Within LDA, an As-for-S substitution (As_{S}) (site 3 of 3) in Pb6S5Se (Pmmm, No. 47) (1 in 10) (remark: doubtful: it includes the strain energy of another functional's geometry) is found to have a substitution energy of 1.59 eV.